| compound | space group | case | functional | result |
|---|---|---|---|---|
| In5N2PAs2 | Imm2 | neutral In vacancy (next to 3 N), 30-atom cell | DFT (LDA) | average DOS within approximately ±0.4 eV of the Fermi level 0.334 states/eV per atom |
| PdNi6 | I4/mmm, no. 139 | Co substitutional on Ni (site 2 of 3), 1 in 30 | DFT-PBEsol | average DOS within approximately ±0.4 eV of the Fermi level 1.468 states/eV per atom; spin polarisation near the Fermi level -63.55 %; net spin magnetization integrated over the cell 21.35 μB; max. atomic spin moment ms 1.845 μB |
| MgRuIrGe | F-43m, no. 216 | - | M11-L | average DOS within approximately ±0.4 eV of the Fermi level 0.312 states/eV per atom |
| LaB2C2 | P4/mbm, no. 127 | - | PBEsol+D3(BJ) | average DOS within approximately ±0.4 eV of the Fermi level 0.192 states/eV per atom |
| Sr4CaAl9 | R-3m, no. 166 | Ga substitutional on Al (site 1 of 3), 11.1% Ga | hybrid DFT (HSE06) | average DOS within approximately ±0.4 eV of the Fermi level 0.380 states/eV per atom |
| Ca3Mg4 | P6_3/m, no. 176 | - | AM05 | average DOS within approximately ±0.4 eV of the Fermi level 0.808 states/eV per atom |
| Ga3AlNP3 | R3m | neutral P vacancy (site 3 of 3), 32-atom cell | DFT-PBEsol | average DOS within approximately ±0.4 eV of the Fermi level 0.136 states/eV per atom |
| CoPt3 | Pmmm | Zn substituting for Pt (next to 4 Co and 8 Pt), 16.7% Zn | optB88-vdW | average DOS within approximately ±0.4 eV of the Fermi level 1.097 states/eV per atom; spin polarisation near the Fermi level -40.90 %; net spin magnetization integrated over the cell 4.775 μB; max. atomic spin moment ms 1.817 μB |